{"formula": "reaction of [Al(H₂O)₆]³⁺ with H₂PO₂⁻ in water to give [Al(H₂PO₂)(H₂O)₅]²⁺ and H₂O", "case": "ligand, in any protonation state: hypophosphite", "xc": "ωB97M-V/SMD//B3LYP-D4 with 12 explicit outer waters plus a DLPNO-CCSD(T) correction found without them", "remark": "the same calculation in ωB97M-V/SMD missed its lab check; the method's mean absolute error on like measurements is 2.3 log units", "log10 of the binding constant at 25 °C": 4.2}
{"formula": "aqueous complexation reaction [Al(H₂O)₆]³⁺ + C₆H₄NO₂⁻ = [Al(C₆H₄NO₂)(H₂O)₄]²⁺ + 2 H₂O", "case": "ligand, in any protonation state: picolinate", "xc": "ωB97M-V/SMD//B3LYP-D4 with 12 explicit outer waters plus a DLPNO-CCSD(T) correction found without them", "remark": "the same calculation in ωB97M-V/SMD missed its lab check; the method's mean absolute error on like measurements is 2.3 log units", "log10 of the binding constant at 25 °C": 7.0}